DFT results

* Ni at the Σ3 (111)[1-10] symmetric tilt grain boundary (coherent twin) in fcc Rh, substituting for Rh, 1.33 solute atoms per nm²: r²SCAN (remark: the functionals differ on the solute's moment) magnetic moment of the Ni solute 0.92 Bohr magnetons